First-principles data

With DFT-PBEsol, we obtain for a (001)-oriented surface of monoclinic FeCo2 in No. 12 (11.9 Å thick film) a calculated band gap of 0.00 eV.

With DFT-HSE06, we obtain for a (100)-oriented surface of tetragonal BaAl2Sn2 in No. 129 (10.1 Å thick film) a calculated band gap of 0.00 eV.

Calculations on a (110)-oriented surface of tetragonal NiCuZnAl in No. 99 (8.2 Å thick film) with r2SCAN-L yield a calculated band gap of 0.00 eV.

With r2SCAN+rVV10, we obtain for a (10-11)-oriented surface of rhombohedral V6WO12 in No. 148 (11.2 Å thick film) a calculated band gap of 0.00 eV.

Calculations on a (100)-oriented surface of orthorhombic In4GaP4As in No. 44 (4.1 Å thick film) with HSEsol yield a calculated band gap of 1.96 eV.

Calculations on triclinic In2GaScO6 in No. 1 with DFT-HSE06 yield a calculated band gap of 3.64 eV.

Calculations on a (100)-oriented surface of orthorhombic Rb2TlBr3 in No. 71 (9.5 Å thick film) with DFT-HSE06 yield a calculated band gap of 4.47 eV.

Calculations on the (100) surface of LaRhAgGa2 in P4/nmm (4.3 Å film) with DFT-HSE06 yield a calculated band gap of 0.00 eV.

Calculations on a (11-20)-oriented surface of trigonal CsTlZn2Sb2 in No. 164 (11.3 Å thick film) with DFT-HSE06 yield a calculated band gap of 0.98 eV.

With rev-vdW-DF2, we obtain for a (11-20)-oriented surface of hexagonal Sc3Zr in No. 187 (9.8 Å thick film) a calculated band gap of 0.00 eV.

Calculations on a (110)-oriented surface of tetragonal Ti2TaFe in No. 123 (8.4 Å thick film) with DFT-HSE06 yield a calculated band gap of 0.00 eV.

Calculations on BiSb3S2Se2Te2 in Pm with HSE06+D3 yield a calculated band gap of 0.54 eV.

Calculations on a (100)-oriented surface of tetragonal LaNi2Si2 in No. 129 (6.1 Å thick film) with DFT-r2SCAN yield a calculated band gap of 0.00 eV.

Calculations on orthorhombic ordered Sr0.5Ca1.5Ge in No. 26 with LAK yield a calculated band gap of 0.70 eV.

With DFT-HSE06, we obtain for SrNi2Sb2 in P4/nmm a calculated band gap of 0.00 eV.

With HISS, we obtain for Ru2Ni3Al5 in Cmmm a calculated band gap of 0.00 eV.

Calculations on Bi3InS6 in P21/m with DFT-HSE06 yield a calculated band gap of 1.34 eV.

With DFT-HSE06, we obtain for a (11-20)-oriented surface of hexagonal IrB3 in No. 187 (4.4 Å thick film) a calculated band gap of 0.00 eV.

With DFT-HSE06, we obtain for a (001)-oriented surface of monoclinic Pt5Ge2 in No. 15 (11.1 Å thick film) a calculated band gap of 0.00 eV.

Calculations on a (110)-oriented surface of cubic Ba2CaFeO6 in No. 225 (5.8 Å thick film) with PBEsol+DMFT yield a calculated band gap of 0.48 eV.

Calculations on monoclinic CaBiSe2Br in No. 12 with RS-DDH yield a calculated band gap of 2.39 eV.

With DFT-HSE06, we obtain for tetragonal NaCuC2 in No. 123 a calculated band gap of 2.13 eV.

With HSEsol, we obtain for trigonal MgAs2O6 in No. 162 a calculated band gap of 5.27 eV.

With DFT-r2SCAN, we obtain for a (100)-oriented surface of tetragonal Pd5Au2Te in No. 139 (6.1 Å thick film) a calculated band gap of 0.00 eV.